Calculated properties

crystal & space group & case & method & remark & result \\
\hline
NbOTe & Pmn21 & at 10 GPa & DFT-PBE & - & electronic density of states near the Fermi level (within about 0.2 eV) 0.571 states/eV per atom \\
NbTi$_{3}$C$_{4}$ & Pmmm & (001) in-plane biaxial strain of +1.2% & DFT-PBEsol & doubtful: the k-mesh, or the interpolation on it, may be too coarse & electronic density of states near the Fermi level (within about 0.2 eV) 0.250 states/eV per atom \\
VCrB7C & Pm & +2.25% biaxial strain in the (001) plane & DFT-PBEsol & - & electronic density of states near the Fermi level (within about 0.2 eV) 0.144 states/eV per atom; strain energy 14.37 meV atom⁻¹; average in-plane stress (tensile positive) 13.21 GPa \\
half-Heusler LuPtBi & F$\bar{4}$3m & - & DFT (LDA) & - & electronic density of states near the Fermi level (within about 0.2 eV) 0.074 states/eV per atom \\
NiTa$_{2}$ & Fm$\bar{3}$m & ε_[001] = -0.8%, uniaxial & WC & - & electronic density of states near the Fermi level (within about 0.2 eV) 1.210 states/eV per atom \\
TiWN2 & R-3m & at 3 GPa & DFT (LDA) & - & electronic density of states near the Fermi level (within about 0.2 eV) 0.518 states/eV per atom; mean Fermi velocity ⟨v$_{F}$⟩ 6.102 10⁵ m/s \\
HfBrCl & P4/nmm & - & DFT-PBE & - & electronic density of states near the Fermi level (within about 0.2 eV) 1.236 states/eV per atom \\
copper aluminum oxide (CuAlO$_{2}$) & I$\bar{4}$2d & (001) in-plane biaxial strain of +1.6% & DFT-PBE & doubtful & electronic density of states near the Fermi level (within about 0.2 eV) 0.071 states/eV per atom \\
chromium nitride (CrN) & P$\bar{6}$m2 & (11$\bar{2}$0) in-plane biaxial strain of +2.4% & DFT-PBE & - & electronic density of states near the Fermi level (within about 0.2 eV) 0.725 states/eV per atom; mean Fermi velocity ⟨v$_{F}$⟩ 3.231 10⁵ m/s; strain energy 23.10 meV atom⁻¹; average in-plane stress (tensile positive) 19.19 GPa \\
TaNbO4 & Cmmm & at 10 GPa & TPSS & - & electronic density of states near the Fermi level (within about 0.2 eV) 0.451 states/eV per atom \\
TiMoAl & P3m1 & at the lattice parameters of TiCoAl & revTPSS & - & electronic density of states near the Fermi level (within about 0.2 eV) 1.102 states/eV per atom; mean Fermi velocity ⟨v$_{F}$⟩ 2.347 10⁵ m/s \\
NbWS4 & - & sheet, on the lattice of NbWSe4 & PBE+rVV10L & - & electronic density of states near the Fermi level (within about 0.2 eV) 0.396 states/eV per atom \\